First-principles data

Within Boltzmann equation in PET-MAD, on a structure that the potential relaxed and DFT didn't, RbAgF6 in R-3 (temperature: 300) is found to have a MLIP-BTE fraction of phonon thermal conductivity arising from intermode tunneling at room temperature of 25 %, a Γ_4ph/Γ_total of heat-carrying modes (300 K, BTE, ML potential) of 31 % and a phonon MFP at 50% of cumulative κ_L at room temperature from the Boltzmann transport equation with an MLIP of 3.7 nm.

Within Boltzmann equation in PET-MAD, on a structure that the potential relaxed and DFT didn't, BO4ScSr in Pnma (temperature: 300) is found to have a MLIP-BTE fraction of phonon thermal conductivity arising from intermode tunneling at room temperature of 6 %, a Γ_4ph/Γ_total of heat-carrying modes (300 K, BTE, ML potential) of 8 % and a phonon MFP at 50% of cumulative κ_L at room temperature from the Boltzmann transport equation with an MLIP of 18.3 nm.

GeN4TiZn2 in I-4 (temperature: 300) was studied in Boltzmann equation in PET-MAD, on a structure that the potential relaxed and DFT didn't, where its MLIP-BTE fraction of phonon thermal conductivity arising from intermode tunneling at room temperature equals 0.0 %, its Γ_4ph/Γ_total of heat-carrying modes (300 K, BTE, ML potential) equals 3 % and its phonon MFP at 50% of cumulative κ_L at room temperature from the Boltzmann transport equation with an MLIP equals 216.7 nm.

Mg2AlTaO6 in R3 (temperature: 300) was studied in Boltzmann equation in PET-MAD, on a structure that the potential relaxed and DFT didn't, where its MLIP-BTE fraction of phonon thermal conductivity arising from intermode tunneling at room temperature equals 4 %, its Γ_4ph/Γ_total of heat-carrying modes (300 K, BTE, ML potential) equals 3 % and its phonon MFP at 50% of cumulative κ_L at room temperature from the Boltzmann transport equation with an MLIP equals 45.1 nm.

potassium aurate in Pmmm (temperature: 300) was studied in Boltzmann equation in PET-MAD, on a structure that the potential relaxed and DFT didn't, where its MLIP-BTE fraction of phonon thermal conductivity arising from intermode tunneling at room temperature equals 2 %, its Γ_4ph/Γ_total of heat-carrying modes (300 K, BTE, ML potential) equals 17 % and its phonon MFP at 50% of cumulative κ_L at room temperature from the Boltzmann transport equation with an MLIP equals 21.7 nm.

Within Boltzmann equation in PET-MAD, on a structure that the potential relaxed and DFT didn't, the barium calcium bismuth telluride Ba3CaBi2Te in P212121 (temperature: 300) is found to have a MLIP-BTE fraction of phonon thermal conductivity arising from intermode tunneling at room temperature of 22 %, a Γ_4ph/Γ_total of heat-carrying modes (300 K, BTE, ML potential) of 6 % and a phonon MFP at 50% of cumulative κ_L at room temperature from the Boltzmann transport equation with an MLIP of 13.9 nm.

the cesium rubidium lithium antimonide CsRb2Li3Sb2 in R-3m (temperature: 300) was studied in Boltzmann equation in PET-OMat, on a structure that the potential relaxed and DFT didn't, where its MLIP-BTE fraction of phonon thermal conductivity arising from intermode tunneling at room temperature equals 24 %, its Γ_4ph/Γ_total of heat-carrying modes (300 K, BTE, ML potential) equals 22 % and its phonon MFP at 50% of cumulative κ_L at room temperature from the Boltzmann transport equation with an MLIP equals 1.6 nm.

Within Boltzmann equation in PET-MAD, on a structure that the potential relaxed and DFT didn't, Al3BrGe3O12Rb4 in P-43n (temperature: 300) is found to have a MLIP-BTE fraction of phonon thermal conductivity arising from intermode tunneling at room temperature of 37 %, a Γ_4ph/Γ_total of heat-carrying modes (300 K, BTE, ML potential) of 11 % and a phonon MFP at 50% of cumulative κ_L at room temperature from the Boltzmann transport equation with an MLIP of 6.1 nm.

Within Boltzmann equation in PET-OMAD, on a structure that the potential relaxed and DFT didn't, the cesium barium mercury antimonide Cs2BaHgSb2 in Pmc21 (temperature: 300) is found to have a MLIP-BTE fraction of phonon thermal conductivity arising from intermode tunneling at room temperature of 42 %, a Γ_4ph/Γ_total of heat-carrying modes (300 K, BTE, ML potential) of 17 % and a phonon MFP at 50% of cumulative κ_L at room temperature from the Boltzmann transport equation with an MLIP of 4.5 nm.

Within Boltzmann equation in PET-MAD, on a structure that the potential relaxed and DFT didn't, O6TeW in R-3 (temperature: 300) is found to have a MLIP-BTE fraction of phonon thermal conductivity arising from intermode tunneling at room temperature of 1 %, a Γ_4ph/Γ_total of heat-carrying modes (300 K, BTE, ML potential) of 4 % and a phonon MFP at 50% of cumulative κ_L at room temperature from the Boltzmann transport equation with an MLIP of 39.4 nm.

the calcium nickel oxide Ca2Ni3O8 in C2/m (temperature: 300) was studied in Boltzmann equation in PET-MAD, on a structure that the potential relaxed and DFT didn't, where its MLIP-BTE fraction of phonon thermal conductivity arising from intermode tunneling at room temperature equals 2 %, its Γ_4ph/Γ_total of heat-carrying modes (300 K, BTE, ML potential) equals 3 % and its phonon MFP at 50% of cumulative κ_L at room temperature from the Boltzmann transport equation with an MLIP equals 52.3 nm.

Within Boltzmann equation in PET-OMat, on a structure that the potential relaxed and DFT didn't, half-Heusler ZrNiGe in F-43m (temperature: 300) is found to have a MLIP-BTE fraction of phonon thermal conductivity arising from intermode tunneling at room temperature of 0.0 %, a Γ_4ph/Γ_total of heat-carrying modes (300 K, BTE, ML potential) of 6 % and a phonon MFP at 50% of cumulative κ_L at room temperature from the Boltzmann transport equation with an MLIP of 41.6 nm.

Within Boltzmann equation in PET-MAD, on a structure that the potential relaxed and DFT didn't, aluminum tantalate in I41md (temperature: 300, grain: 20) is found to have a MLIP-BTE fraction of phonon thermal conductivity arising from intermode tunneling at room temperature of 5 %, a Γ_4ph/Γ_total of heat-carrying modes (300 K, BTE, ML potential) of 5 %, a phonon MFP at 50% of cumulative κ_L at room temperature from the Boltzmann transport equation with an MLIP of 45.0 nm and a κ_l,avg (grain size 20 nm, 300 K, MLIP-BTE) of 4.74 W/m·K.

BaSc2Si2O8 in R-3 (temperature: 300) was studied in Boltzmann equation in PET-MAD, on a structure that the potential relaxed and DFT didn't, where its MLIP-BTE fraction of phonon thermal conductivity arising from intermode tunneling at room temperature equals 21 %, its Γ_4ph/Γ_total of heat-carrying modes (300 K, BTE, ML potential) equals 13 % and its phonon MFP at 50% of cumulative κ_L at room temperature from the Boltzmann transport equation with an MLIP equals 2.3 nm.

the radium nickel oxide RaNiO3 in P63/mmc (temperature: 300) was studied in Boltzmann equation in PET-MAD, on a structure that the potential relaxed and DFT didn't, where its MLIP-BTE fraction of phonon thermal conductivity arising from intermode tunneling at room temperature equals 2 %, its Γ_4ph/Γ_total of heat-carrying modes (300 K, BTE, ML potential) equals 11 % and its phonon MFP at 50% of cumulative κ_L at room temperature from the Boltzmann transport equation with an MLIP equals 25.8 nm.

Within Boltzmann equation in PET-MAD, on a structure that the potential relaxed and DFT didn't, the lithium magnesium vanadium oxide LiMgVO4 in Imma (temperature: 300) is found to have a MLIP-BTE fraction of phonon thermal conductivity arising from intermode tunneling at room temperature of 16 %, a Γ_4ph/Γ_total of heat-carrying modes (300 K, BTE, ML potential) of 15 % and a phonon MFP at 50% of cumulative κ_L at room temperature from the Boltzmann transport equation with an MLIP of 13.8 nm.

Within Boltzmann equation in PET-MAD, on a structure that the potential relaxed and DFT didn't, gallium tantalate in Pbcn (temperature: 300) is found to have a MLIP-BTE fraction of phonon thermal conductivity arising from intermode tunneling at room temperature of 8 %, a Γ_4ph/Γ_total of heat-carrying modes (300 K, BTE, ML potential) of 5 %, a phonon MFP at 50% of cumulative κ_L at room temperature from the Boltzmann transport equation with an MLIP of 39.2 nm, a lattice thermal conductivity κ_a at room temperature (Boltzmann transport, ML potential) of 9.62 W/m·K, a phononic thermal conductivity κ_ph parallel to the crystallographic b axis at room temperature from the BTE with a machine learning potential (MLP) of 6.64 W/m·K and a MLIP-based BTE lattice thermal conductivity along c at room temperature of 10.23 W/m·K.

Within Boltzmann equation in PET-MAD, on a structure that the potential relaxed and DFT didn't, the sodium silver oxide Na3AgO2 in Ibam (temperature: 300) is found to have a MLIP-BTE fraction of phonon thermal conductivity arising from intermode tunneling at room temperature of 7 %, a Γ_4ph/Γ_total of heat-carrying modes (300 K, BTE, ML potential) of 8 % and a phonon MFP at 50% of cumulative κ_L at room temperature from the Boltzmann transport equation with an MLIP of 22.7 nm.

CuGaGe2P4 in I-4 (temperature: 300) was studied in Boltzmann equation in PET-MAD, on a structure that the potential relaxed and DFT didn't, where its MLIP-BTE fraction of phonon thermal conductivity arising from intermode tunneling at room temperature equals 0.0 %, its Γ_4ph/Γ_total of heat-carrying modes (300 K, BTE, ML potential) equals 12 % and its phonon MFP at 50% of cumulative κ_L at room temperature from the Boltzmann transport equation with an MLIP equals 335.8 nm.

Within Boltzmann equation in PET-MAD, on a structure that the potential relaxed and DFT didn't, wurtzite ZnS in P63mc (temperature: 300) is found to have a MLIP-BTE fraction of phonon thermal conductivity arising from intermode tunneling at room temperature of 0.0 %, a Γ_4ph/Γ_total of heat-carrying modes (300 K, BTE, ML potential) of 22 % and a phonon MFP at 50% of cumulative κ_L at room temperature from the Boltzmann transport equation with an MLIP of 452.1 nm.

Within Boltzmann equation in PET-MAD, on a structure that the potential relaxed and DFT didn't, YLF in I41/a (temperature: 300) is found to have a MLIP-BTE fraction of phonon thermal conductivity arising from intermode tunneling at room temperature of 9 %, a Γ_4ph/Γ_total of heat-carrying modes (300 K, BTE, ML potential) of 7 % and a phonon MFP at 50% of cumulative κ_L at room temperature from the Boltzmann transport equation with an MLIP of 25.6 nm.

CaClNZn in Cmcm (temperature: 300) was studied in Boltzmann equation in PET-MAD, on a structure that the potential relaxed and DFT didn't, where its MLIP-BTE fraction of phonon thermal conductivity arising from intermode tunneling at room temperature equals 2 %, its Γ_4ph/Γ_total of heat-carrying modes (300 K, BTE, ML potential) equals 11 % and its phonon MFP at 50% of cumulative κ_L at room temperature from the Boltzmann transport equation with an MLIP equals 32.7 nm.

Within Boltzmann equation in PET-MAD, on a structure that the potential relaxed and DFT didn't, yttrium orthovanadate in I41/amd (temperature: 300, grain: 20) is found to have a MLIP-BTE fraction of phonon thermal conductivity arising from intermode tunneling at room temperature of 5 %, a Γ_4ph/Γ_total of heat-carrying modes (300 K, BTE, ML potential) of 9 %, a phonon MFP at 50% of cumulative κ_L at room temperature from the Boltzmann transport equation with an MLIP of 23.9 nm and a κ_l,avg (grain size 20 nm, 300 K, MLIP-BTE) of 4.49 W/m·K.

Cs2O2SnTe in Cmc21 (temperature: 300) was studied in Boltzmann equation in PET-MAD, on a structure that the potential relaxed and DFT didn't, where its MLIP-BTE fraction of phonon thermal conductivity arising from intermode tunneling at room temperature equals 20 %, its Γ_4ph/Γ_total of heat-carrying modes (300 K, BTE, ML potential) equals 16 % and its phonon MFP at 50% of cumulative κ_L at room temperature from the Boltzmann transport equation with an MLIP equals 7.7 nm.